Simulation summary

| Crystal | Space group | Case | Theory | Remark | Result | experiment |
|---|---|---|---|---|---|---|
| In7GaZrSe7 | #156 | - | vdW-DF-C09 | - | density of states N(E) averaged over approximately EF ± 0.4 eV 0.370 states/eV per atom | - |
| Pb6C5Ge | #156 | - | DFT-r2SCAN | - | density of states N(E) averaged over approximately EF ± 0.4 eV 0.158 states/eV per atom | - |
| NbW3S7Se | #6 | uniaxial strain ε = -1.5% along [010] | vdW-DF2 | doubtful | density of states N(E) averaged over approximately EF ± 0.4 eV 0.238 states/eV per atom | - |
| MgIr6Ga6 | #191 | - | DFT-PBE | - | density of states N(E) averaged over approximately EF ± 0.4 eV 0.624 states/eV per atom | - |
| Ru2CoNiSi8 | P2/m | - | r2SCAN+rVV10 | - | density of states N(E) averaged over approximately EF ± 0.4 eV 0.364 states/eV per atom | - |
| HfVN2 | #123 | (110)-layered antiferromagnetic order | DFT-PBEsol | - | density of states N(E) averaged over approximately EF ± 0.4 eV 0.650 states/eV per atom; maximum local spin moment 1.109 Bohr magnetons; total energy referenced to the ferromagnetically initialised calculation -11.91 meV per V atom | - |
| nickel diselenide | #205 | biaxially strained by +3% in the (111) plane | DFT-PBE | - | density of states N(E) averaged over approximately EF ± 0.4 eV 0.638 states/eV per atom | - |
| WTiMo2Se8 | #6 | - | PBE+D3(BJ) | - | density of states N(E) averaged over approximately EF ± 0.4 eV 0.421 states/eV per atom | - |
| NbSi3C2Ge2 | #156 | - | vdW-DF-cx | - | density of states N(E) averaged over approximately EF ± 0.4 eV 0.393 states/eV per atom | - |
| NbTiSi4 | #12 | biaxially strained by +1.5% in the (001) plane, cell otherwise fixed | WC | - | density of states N(E) averaged over approximately EF ± 0.4 eV 0.427 states/eV per atom | - |
| AgIn | #12 | - | SCAN | - | density of states N(E) averaged over approximately EF ± 0.4 eV 0.312 states/eV per atom | - |
| ZrSnSe4 | Imma | +2% biaxial strain in the (100) plane | DFT-PBE | - | density of states N(E) averaged over approximately EF ± 0.4 eV 0.303 states/eV per atom; E_strained − E_unstrained 3.762 meV atom⁻¹; direction-averaged in-plane stress σip (positive for tension) 1.034 GPa | - |
| Ca2Cu6P5 | #139 | - | AM05 | - | density of states N(E) averaged over approximately EF ± 0.4 eV 0.207 states/eV per atom | - |
| CuAl2-type chromium diantimonide | #140 | (001)-layered antiferromagnetic order | DFT-PBE | - | density of states N(E) averaged over approximately EF ± 0.4 eV 0.876 states/eV per atom; maximum local spin moment 2.908 Bohr magnetons; E − E(FM start) 159.7 meV per Cr atom | CrSb2 (marcasite/loellingite type, Pnnm): ordered moment 1.94 μB (for Cr, 4 K, neutron diffraction) |
| In6PAs2Sb3 | Cm | +1% biaxial strain in the (100) plane | DFT-r2SCAN | - | density of states N(E) averaged over approximately EF ± 0.4 eV 0.406 states/eV per atom; E_strained − E_unstrained 1.589 meV atom⁻¹; direction-averaged in-plane stress σip (positive for tension) 1.034 GPa | - |
| NbW3Se8 | #25 | uniaxial strain ε = +3.6% along [100] | GFN1-xTB (tight binding) | - | density of states N(E) averaged over approximately EF ± 0.4 eV 0.310 states/eV per atom; E_strained − E_unstrained 10.27 meV atom⁻¹; applied uniaxial stress (σ > 0 for tension) 4.658 GPa | - |
| HfTi3Nb2N6 | P3m1 | at 6 GPa | DFT-r2SCAN | - | density of states N(E) averaged over approximately EF ± 0.4 eV 0.406 states/eV per atom | - |
| WHfS2Se2 | #6 | - | PBE+D3(BJ) | - | density of states N(E) averaged over approximately EF ± 0.4 eV 0.540 states/eV per atom | - |
| TaW2MoS8 | #187 | - | DFT (LDA) | - | density of states N(E) averaged over approximately EF ± 0.4 eV 0.175 states/eV per atom | - |
| ordered Sn0.75Si0.75Ge0.5C | #156 | - | rev-vdW-DF2 | doubtful: the average over energy may be far from the value at the Fermi level itself, and can even change the other way | density of states N(E) averaged over approximately EF ± 0.4 eV 0.160 states/eV per atom | - |
| TiTaNbCo9 | #99 | biaxially strained by +2.4% in the (001) plane | DFT-PBEsol | - | density of states N(E) averaged over approximately EF ± 0.4 eV 1.212 states/eV per atom; direction-averaged in-plane stress σip (positive for tension) 8.276 GPa | - |
| TaNb3Se8 | P2/m | - | SCAN | - | density of states N(E) averaged over approximately EF ± 0.4 eV 0.608 states/eV per atom | - |
| TiW3O8 | P2/m | - | rVV10 | - | density of states N(E) averaged over approximately EF ± 0.4 eV 0.462 states/eV per atom | - |
| Sc5Al2P7 | #12 | - | DFT-PBEsol | - | density of states N(E) averaged over approximately EF ± 0.4 eV 0.170 states/eV per atom | - |